{"compound": "PtOF2", "space_group": "Cmc21", "method": "DFT-r2SCAN", "magnetic moment per atom [Bohr magnetons per atom]": 0.00}